Calculated properties

Sr<sub>4</sub>HfO<sub>6</sub> (#167), (02-21) slab, terminated by O (out of Sr<sub>2</sub>O<sub>2</sub>), with O and Sr beneath, from the bulk band edges; HSE; CBM depth below vacuum: -0.27 eV
LuNb<sub>6</sub>Cl<sub>18</sub> (#148), (10-11) slab, Cl-terminated, with 2 Cl beneath, from the bulk band edges; r²SCAN+rVV10; CBM depth below vacuum: 5.41 eV
Ca<sub>3</sub>Sn<sub>2</sub>O<sub>7</sub> (#36), (110) slab, terminated by O (out of CaO), with Ca (out of CaO) and SnO<sub>2</sub> beneath, from the bulk band edges; r²SCAN; CBM depth below vacuum: 2.87 eV
Ba<sub>2</sub>Cu<sub>3</sub>VS<sub>6</sub> (#15), (100) slab, Ba-terminated, with 3 S beneath, from the bulk band edges; HSE; CBM depth below vacuum: 3.23 eV
InSb<sub>3</sub>S<sub>6</sub> (#11), (10-1) slab, terminated by S (out of SbS), with In and S beneath, from the bulk band edges; r²SCAN+rVV10; CBM depth below vacuum: 4.77 eV
zircon-type ScVO<sub>4</sub>, (100) slab, O-terminated, with ScVO<sub>2</sub> beneath, from the bulk band edges; HSE; CBM depth below vacuum: 4.79 eV
BaBi2O4 (C2/m), (001) surface, ending in O over BaBi, from the bulk band edges; HSE; CBM depth below vacuum: 1.62 eV
Na<sub>3</sub>AlS<sub>3</sub> (#14), (10-2) slab, Na-terminated, with Na and 2 S beneath, from the bulk band edges; r²SCAN; CBM depth below vacuum: 0.73 eV
Na2PdCl4 (P4/ncc), (001) surface, ending in PdCl4 over 4 Na, from the bulk band edges; r²SCAN; CBM depth below vacuum: 5.46 eV
rutile GeO2 (P42/mnm), (210) surface, ending in O over Ge, from the bulk band edges; HSE; CBM depth below vacuum: 5.38 eV
LaZnAsO (#166), (10-14) slab, ZnO-terminated, with LaAs beneath, from the bulk band edges; r²SCAN; CBM depth below vacuum: 2.64 eV
LiGeTaO<sub>5</sub> (#15), (001) slab, terminated by a half-occupied layer of LiGeO, with O beneath, from the bulk band edges; r²SCAN; CBM depth below vacuum: 3.37 eV
SrLaO<sub>2</sub>(O<sub>2</sub>) (#8), (110) slab, O-terminated, with O and Sr beneath, from the bulk band edges; r²SCAN; CBM depth below vacuum: 4.65 eV
YBi(AsO4)2 (I-4m2), (100) surface, ending in 2 O over YBiAs2O4, from the bulk band edges; HSE; CBM depth below vacuum: 3.16 eV
TmP<sub>5</sub> (#11), (10-1) slab, P-terminated, with TmP<sub>2</sub> beneath, from the bulk band edges; HSE (remark: 4f levels left out); CBM depth below vacuum: 4.67 eV
BaNi<sub>2</sub>V<sub>2</sub>O<sub>8</sub> (#148), (01-12) slab, O-terminated, with Ni beneath, from the bulk band edges; HSE; CBM depth below vacuum: 3.25 eV
Zn<sub>2</sub>In<sub>2</sub>O<sub>5</sub> (#160), (11-20) slab, Zn<sub>2</sub>In<sub>2</sub>O<sub>5</sub>-terminated, with Zn<sub>2</sub>In<sub>2</sub>O<sub>5</sub> beneath, from the bulk band edges; HSE; CBM depth below vacuum: 4.35 eV
SrMnAsF (P4/nmm), (102) surface, ending in MnF over As, from the bulk band edges; r²SCAN; CBM depth below vacuum: 2.48 eV
ordered BeGeAs<sub>1.5</sub>P<sub>0.5</sub> (#5), (110) slab, terminated by a half-occupied layer of As, with Be, As and Ge beneath, from the bulk band edges; HSE; CBM depth below vacuum: 3.46 eV
Y2CrO6 (C2/c), (110) surface, ending in O (out of 4 O) over O, Cr, O, 3 O (out of 4 O) and Y, from the bulk band edges; r²SCAN; CBM depth below vacuum: 6.09 eV
La3ZnAlS7 (P63), (0001) surface, ending in Al over 3 S (out of 4 S) and Zn, from the bulk band edges; HSE; CBM depth below vacuum: 3.32 eV
K2MnF6 (P63mc), (10-10) surface, ending in half a plane of K over F, from the bulk band edges; r²SCAN+U; CBM depth below vacuum: 3.69 eV
ordered CuInTe<sub>1.5</sub>S<sub>0.5</sub> (#5), (001) slab, terminated by a half-occupied layer of Te, with Cu beneath, from the bulk band edges; HSE; CBM depth below vacuum: 4.44 eV
MgS (#160), (01-12) slab, terminated by a half-occupied layer of S, with Mg, S, Mg and S beneath, from the bulk band edges; r²SCAN; CBM depth below vacuum: 2.86 eV
WO(P<sub>2</sub>O<sub>7</sub>) (#12), (201) slab, O-terminated, with 2 O, P (out of OP), a half-occupied layer of W, O (out of OP), 2 O and O beneath, from the bulk band edges; r²SCAN+rVV10; CBM depth below vacuum: 5.35 eV
Co3Fe(PO4)4 (Pm), (010) surface, ending in 2 O over CoFeP2O4, from the bulk band edges; r²SCAN+U; CBM depth below vacuum: 7.31 eV
In2TeO6 (P321), (10-10) surface, ending in 2 O over O, from the bulk band edges; HSE; CBM depth below vacuum: 6.22 eV
Ag<sub>2</sub>ZrTe<sub>3</sub> (#12), (20-1) slab, Te-terminated, with Te and Zr beneath, from the bulk band edges; HSE; CBM depth below vacuum: 4.37 eV
BaMgMnF<sub>7</sub> (#14), (12-1) slab, terminated by a half-occupied layer of F, with a half-occupied layer of F and F beneath, from the bulk band edges; HSE; CBM depth below vacuum: 5.00 eV
lutetium aluminum garnet (Lu<sub>3</sub>Al<sub>5</sub>O<sub>12</sub>), (110) slab, terminated by a half-occupied layer of Al, with O beneath, from the bulk band edges; r²SCAN; CBM depth below vacuum: 2.00 eV
ordered BaHf<sub>0.125</sub>Ti<sub>0.875</sub>O<sub>3</sub> (#107), (100) slab, HfTi<sub>7</sub>O<sub>16</sub>-terminated, with Ba<sub>8</sub>O<sub>8</sub> beneath, from the bulk band edges; r²SCAN; CBM depth below vacuum: 4.40 eV
ordered In<sub>0.5</sub>Ga<sub>1.5</sub>O<sub>3</sub> (#2), (010) slab, O-terminated, with InGaO<sub>3</sub> beneath, from the bulk band edges; r²SCAN; CBM depth below vacuum: 4.30 eV